Within PBE+D3(BJ), ordered AuBr0.25Cl0.75 [Imm2] is found to have a mean distance from Br to its 2 nearest neighbours of 2.428 Å. ordered Cd0.25Hg0.75I0.75Br1.25 [Pmm2] was studied in PBE+D3(BJ), where its mean distance from Br to its 2 nearest neighbours equals 2.682 Å. ordered Cd0.25Hg0.75I0.5Br1.5 [Pmm2] was studied in PBE+D3(BJ), where its mean distance from Br to its 2 nearest neighbours equals 2.672 Å.